Calculated properties

Si3N4-covered GaN(1-100), Ga atom (bonded to 1 H at 1.59 Å and 3 N at 1.94 to 1.95 Å; 0.9 Å into the GaN from the interface) in a stack; HSE06 ΔSCF (remark: atoms' shifts narrowly missed their lab check; one small model of the interface); core-level Ga 2p binding-energy shift (relative to the mean line inside the GaN): 0.10 eV
Si-H bond oxidation by H2O2 in aqueous solution (Si cluster model Si(SiH3)2(OH)-H), with 3 extra water molecules treated explicitly, 1 mol L⁻¹ etchant, oxidation via a multistep mechanism; ωB97M-V/SMD//B3LYP-D4 (remark: this method missed its lab check; the change with temperature is unreliable; probably too high, as this functional overestimates saddles with a long O-O bond); Gibbs energy barrier at 80 °C (largest rise from the reactants or any minimum reached first): 143.6 kJ/mol; log10 of the Eyring rate per bond in s⁻¹ (80 °C, 1 mol/L of etchant): -8.4
titanium trialuminide in I4/mmm, No. 139, freestanding 0.23 nm thick membrane with (112) surface orientation, made, D022 structure, 1 atomic layer, 300 K, current along [11-1]; DFT-r2SCAN (remark: not checked against measurements; magnetic here, unlike the bulk, perhaps spuriously); ballistic conductance per width: 2.73 G₀/nm; ballistic conductance per cross-sectional area: 0.926 ×10¹⁵ S/m²; ratio to the bulk's ballistic conductance per area: 1.79; ratio to the bulk's conductivity (at the same constant relaxation time): 1.83; share of the ballistic conductance in the majority spin channel: 62 %
Nb4N3 in I4/mmm, No. 139, solute Al atoms, rich limits from the elemental reference phases or the onset of spontaneous vacancy formation, neglecting secondary compound phases; RPBE on r2SCAN geometries (remark: not checked against measurements); equilibrium activation energy of diffusion as an interstitial, from its most stable site (Nb-rich): 6.76 eV; equilibrium activation energy of diffusion as an interstitial, from its most stable site (N-rich): 8.13 eV
titanium monoaluminide in P4/mmm, No. 123, (100) APB, fault vector 1/2[011]; PBEsol on r2SCAN geometries (remark: the same calculation in r2SCAN missed its lab check); fault energy: 314 mJ/m²
gas-phase reaction Ru(C2H5)Cp(CO) + B(OH)(OSiH3)2 → RuH(OB(OSiH3)2)(C2H5)Cp(CO), second reactant: a molecular model of boron's hydroxyl; surface modeled: silica; ωB97X-D3(BJ) (remark: a species has a lower, rearranged form); Hirshfeld charge on the Ru in the product: 0.45 e
a single Ru adatom at an A step (with a square microfacet) of Ni(111); transition-state theory on RPBE (remark: the same calculation in r2SCAN+rVV10 missed its lab check on barriers); rate per path of hopping along the step's foot (25 °C): 84000 s⁻¹; rate per path of hopping along the step's foot (100 °C): 2.9e+06 s⁻¹; rate per path of hopping along the step's foot (250 °C): 1.6e+08 s⁻¹; rate per path of hopping along the step's foot (400 °C): 1.5e+09 s⁻¹
*CH2NC + *O → *CHNC + *OH on Mo(111); harmonic transition-state theory on optB88-vdW//rev-vdW-DF2 (remark: the same calculation in rev-vdW-DF2 missed its lab check on barriers); log10 of the forward rate constant in s⁻¹ (200 °C, per site at unit coverages): 2.6; log10 of the forward rate constant in s⁻¹ (300 °C, per site at unit coverages): 4.4; log10 of the forward rate constant in s⁻¹ (400 °C, per site at unit coverages): 5.7; log10 of the backward rate constant in s⁻¹ (300 °C, per site at unit coverages): 6.7
one He atom on free-standing monolayer h-BN with a single B vacancy, at the transition state for passing through; RPBE-D3(0) on r2SCAN+rVV10 geometries; net spin moment: 1 μB; size of the largest atomic moment that opposes the main one (in its PAW sphere): 0.61 μB; size of the largest atomic moment (in its PAW sphere): 0.62 μB
atomic O adsorbed on Al-terminated θ-CuAl2(001); rev-vdW-DF2; shortest bond from adsorbate O to surface Al: 1.84 Å
clean monoclinic HfO2(-111) slab, N atom (in C4H10N; bonded to H and C, and to Hf of the surface) of reacted SiH2(NHtBu)2 (split into C4H12NSi (on Hf and O) and C4H10N (on Hf)), areal coverage of 0.76 per square nanometer; r2SCAN ΔSCF on r2SCAN+rVV10 geometries (remark: not checked against measurements; other products may be lower); core-level N 1s binding-energy shift (relative to N bonded to H, C and Si in gaseous SiH2(NHtBu)2): -1.41 eV; initial-state part of the N 1s shift (relative to N bonded to H, C and Si in gaseous SiH2(NHtBu)2): 0.30 eV; final-state (screening) part of the N 1s shift (relative to N bonded to H, C and Si in gaseous SiH2(NHtBu)2): -1.71 eV
cadmoselite (cadmium(II) selenide), interstitial Ti atom (Ti_i); DD-RSH-CAM (remark: a lower state may be missing; this method missed its lab check on levels); zero phonon line (electron capture at charge +3): 1.77 eV; relaxation energy (electron capture at charge +3): 0.38 eV; mean phonon energy (electron capture at charge +3): 21 meV; lower bound on the Huang Rhys factor (electron capture at charge +3): 18.2; classical barrier to nonradiative capture (electron capture at charge +3): 1.27 eV; emission peak if radiative (electron capture at charge +3): 1.39 eV
surface reaction cyclo[C(CHC)CH(O)CHCCHCH](ads) → cyclo[C(CHC)CH(O)CHCCCH](ads) + H(ads) on Ru(10-11); harmonic transition-state theory on RPBE//rev-vdW-DF2; log10 of the forward rate constant in s⁻¹ (200 °C): 6.7; log10 of the forward rate constant in s⁻¹ (300 °C): 7.8; log10 of the forward rate constant in s⁻¹ (400 °C): 8.7; log10 of the backward rate constant in s⁻¹ (300 °C, per site at unit coverages): 7.1
N_O in amorphous In-Ga-Zn-O (In:Ga:Zn = 5:1:6), former O site (4 × In, originally 1.99, 2.19, 2.20, 2.24 Å), EF at CB edge, vs. 1/2 N2 and 1/2 O2; DFT-HSE06 (remark: a learned potential made the glass; not checked against measurements, and a related check on crystals missed; a single hole may be bound too weakly; one site in one model); formation energy (charge 0): 4.83 eV
indium monophosphide in F-43m, No. 216, substitutional Be on the In site at the In-core 30° Shockley partial, Burgers vector 1/6⟨112⟩, line along ⟨110⟩, glide plane (111), core structure: glide set, with its core atoms paired along the line, one defect per 16.7 Å of line; DFT-r2SCAN (remark: this method missed its lab check in Si; includes the potential of a charged line, which depends on the cell); binding energy to the dislocation (positive if they attract, Fermi level 65% of the way up the gap, charge +1 at the core and -1 in the bulk): 0.73 eV; binding energy to the dislocation (positive if they attract, charge -1): 0.01 eV
an O vacancy with 2 N in place of 2 O beside it near the interface of amorphous Al2O3 on amorphous InGaZnO4, 6.4 Å into the amorphous InGaZnO4 from interface 1; DFT-HSE06 (remark: one site in one model; a metastable level; the glass itself may hold the carrier; includes a wider rearrangement of the stack; this method missed its lab check); transition level above valence band of amorphous InGaZnO4 (+2/+1): 2.24 eV
fluorinated rutile SnO2(110) (9.3 F/nm²), reaction Sn* + 4 F* + 4 Al(CH3)3(g) → Sn vacancy + Sn(CH3)4(g) + 4 AlF(CH3)2(g) at a top Sn atom (originally bonded to 5 O and 1 F), simulation cell with a 1.29 nm² cross-section parallel to the surface; RPBE//r2SCAN+rVV10 (remark: r2SCAN+rVV10 missed its lab check on which materials etch; sensitive to the slab's thickness; the last uptake includes an O atom's return to its site); overall reaction energy per atom removed: -2.41 eV
dissociation step Mo(CO)4(a) → Mo(CO)3(a) + CO(a) on the Si-terminated (10-11) slab of hexagonal MoSi2; rev-vdW-DF2; Mo-C distance in the transition state (breaking bond): 2.60 Å; magnitude of the transition state's imaginary frequency (rigid slab): 133 cm-1; net Bader charge on the adsorbate in the transition state: -0.61 e; zero-point correction to the forward barrier: 0.00 eV
amorphous InGaZnO4, Zn atom (bonded to 5 O at 1.99 to 2.20 Å), defect-free, quenched sample 6; DFT-r2SCAN (remark: such values missed their lab check; a learned potential made the glass); quadrupole coupling C_Q of ⁶⁷Zn: 13.1 MHz; field-gradient asymmetry η: 0.73
hafnium zirconate in Pc, No. 7, C diffusing interstitially, an ordered alloy, path: the lowest for long-range travel along one line, charge +4; DFT-r2SCAN (remark: a rival form or path lies close; not checked against measurements); migration barrier at a hydrostatic volume change of -1.5%: 1.004 eV; migration barrier at a hydrostatic volume change of +1.5%: 1.135 eV; migration barrier at -2% biaxial strain in the (001) plane: 1.005 eV; migration barrier at +2% biaxial strain in the (001) plane: 1.146 eV; migration barrier at -1% strain under uniaxial stress along [100]: 1.043 eV; migration barrier at +1% strain under uniaxial stress along [100]: 1.099 eV
Br atom transfer from adsorbed AlBrI2 to the Al-terminated Al3Ta(110) surface, leaving AlI2*; optB88-vdW//rev-vdW-DF2 (remark: the same calculation in rev-vdW-DF2 missed its lab check); activation barrier from the adsorbed reactant: 0.35 eV; energy of the transition state relative to the gas-phase reactant: -2.20 eV
Rh(acac)(CO)2/N2O thermal ALD process for Rh on Rh(111), doses: 10 Pa for 2 s then 100 Pa for 10 s, with 5 s purges, acac: acetylacetonate; a mean-field microkinetic model on optB88-vdW//rev-vdW-DF2 (worse than guessing on published processes) (remark: this model missed its lab check; the model has no sink for the precursor's carbon, so any that stays limits growth; self-limited growth, with solid C favoured); net Rh growth per cycle (200 °C): 3.9 atoms/nm²
the gas-phase dissociative electron attachment e⁻ + MoCpCl(CO)3 → MoCpCl(CO)2⁻ + CO; ωB97M-V//ωB97X-D3(BJ) (remark: not checked against measurements); thermochemical threshold energy at 0 K: -0.96 eV
TaSi2 in P6222, Ti migration by the vacancy mechanism, on Ta's site, paired with a vacancy of Ta; PBEsol on r2SCAN geometries (remark: not checked against measurements); solute-vacancy binding energy (positive if they attract): 0.01 eV
platinum in Fm-3m, No. 225, substitutional Bi on the Pt site at the maximum of the generalized stacking fault energy (GSFE) curve for 1/6[11-2] slip on the (111) plane; DFT-r2SCAN (remark: not checked against measurements); segregation energy (on the site nearest the fault plane, negative if bound): -0.356 eV; change in the fault energy per 1% of sites (estimated for a dilute random solution): -16.8 mJ/m²
α-Al2O3 (0001) (hydroxylated, bridging OH: 15.3 nm⁻²), surface O atom (bonded to H and 2 Al, and to Al of the adsorbate; donating 2 H bonds to O; 0.1 Å above the adsorbate-free surface's top heavy atom) beside the adsorbed product of the step O-AlMe2* + O3 → O-AlMe(CH2-OOOH)* (earlier: AlMe3 monomer binds at O-H and loses Me as CH4), areal coverage of 0.73 per square nanometer; r2SCAN on r2SCAN+rVV10 geometries (remark: the product may have lower forms); Bader charge of O (ground state): -1.55 e; Bader charge of O (with the core hole, counting its charge): -0.95 e
gallium monoarsenide, interstitial Fe atom (Fe_i), neutral defect with 2 unpaired electrons; PBEsol (partly with r2SCAN force constants) + T-matrix and Boltzmann transport (remark: the same calculation in r2SCAN missed its lab check; leaves out scattering by the defect's spin or reorientation); threshold defect concentration (lowering the lattice thermal conductivity at 300 K by 10%): 1e+19 cm⁻³; threshold defect concentration (lowering the lattice thermal conductivity at 300 K by 50%): 2e+20 cm⁻³
the aqueous equilibrium [WO2(C2H4NO2)(OH)(H2O)] + C2H5NO2 ⇌ [WO2(C2H4NO2)(C2H5NO2)(OH)] + H2O, ligand, in any protonation state: glycinate; ωB97M-V/C-PCM//B3LYP-D4 with no outer waters (remark: not checked against measurements, and ωB97M-V/SMD's mean absolute error on binding constants is 8.1 log units); log10 of the equilibrium constant at 25 °C: 4.4
otherwise H-covered Si(001)-2×1 with unrebonded SB steps, reaction SiCl4(g) → SiCl3* + Cl* (dissociative adsorption) at two neighbouring atoms of a step's edge (bare Si and bare Si), 4.73 nm² cell; transition-state theory on RPBE//r2SCAN+rVV10 (remark: r2SCAN+rVV10 missed its lab check on barriers; a spin crossing wasn't calculated); log10 of the rate of crossing the barrier in s⁻¹ (from the gas at 1 Torr, per free site, 400 °C): -9.0; log10 of the rate of crossing the barrier in s⁻¹ (from the gas at 1 Torr, per free site, 600 °C): -6.4; log10 of the rate of crossing the barrier in s⁻¹ (from the gas at 1 Torr, per free site, 800 °C): -4.8; log10 of the rate of crossing the barrier in s⁻¹ (from the gas at 1 Torr, per free site, 1000 °C): -3.6
N on O's site in amorphous In-Ga-Zn oxide (In:Ga:Zn = 3:1:1), at an O site originally bonded to Zn at 2.07 Å, In at 2.12 Å, In at 2.16 Å, In at 2.22 Å; DFT-HSE06 (remark: a learned potential made the glass; not checked against measurements, and a related check on crystals missed; the RPA puts such levels lower in energy; one site in one model); transition level below conduction band (+1/-1): 0.83 eV
rocksalt-structured AlN with 4.17% of its cation sites taken by Mg and 2.08% by Ta, unstressed, disorder represented by a single Al45Mg2TaN48 quasirandom cell; r2SCAN+rVV10; volume per cation site: 16.71 Å³
gaseous HfH, name: hafnium monohydride; ωB97M-V//ωB97X-D3(BJ); Hf 5d share of the extra electron's orbital in the relaxed anion: 94 %; share of the extra electron's orbital in the relaxed anion that lies outside the free atoms' occupied shells: 6 %; root-mean-square radius of the extra electron's orbital in the relaxed anion: 1.7 Å